## amorphous indium zinc oxide with an atomic In:Zn ratio of 1:2, In atom (bonded to 6 O; 3.61 Å from the defect) at an O vacancy with two H 4.1 and 4.2 Å away (charge 0; as two H on metals; the missing O was bonded to 4 In; the metals nearest to the vacant site are In at 2.3 Å, In at 2.6 Å, In at 2.6 Å, In at 2.8 Å and Zn at 3.0 Å)
HSE06 on r2SCAN geometries results
remark: such values missed their lab check, which had only other elements; a learned potential made the glass
quadrupole coupling C_Q of ¹¹⁵In: -235 MHz